According to harmonic transition-state theory on rev-vdW-DF2, the reaction Rh(CH2CHCHCH2)(Cp)* → Rh(CH2CHCHCH)(Cp)* + H* on Rh(111) (remark: this method missed its lab check on barriers; an adsorbate's ring lies on the surface, and has nearly left its metal; DFT didn't follow the whole path) has a log10(k_f/s⁻¹) at 200 °C of 7.7, a log10(k_f/s⁻¹) at 300 °C of 8.6 and a log10(k_f/s⁻¹) at 400 °C of 9.2.